Simulation summary

[r2SCAN+rVV10//rev-vdW-DF2] cyclo[CH(CH3)CH2CH2CH2CH2CH2] adsorbed on Mo(110) (remark: the same calculation in rev-vdW-DF2 missed its lab check on binding energies): G_ads (harmonic), 10 Pa, 200 °C = 0.28 eV, G_ads (harmonic), 10 Pa, 300 °C = 0.53 eV, G_ads (harmonic), 10 Pa, 400 °C = 0.78 eV